First-principles data

1. initially bare monoclinic HfO2(-111), after adsorbing 1.5 HBr per nm², 1.31 nm² cell: r2SCAN+rVV10 (remark: from a provisional projection) mean ICOHP of the intact O–Hf back bonds before modification, for surface O bonded to 1 H of the added atoms -7.00 eV, avg. ICOHP (O–Hf back bonds, intact), after modification, surface O bound to 1 added H -4.32 eV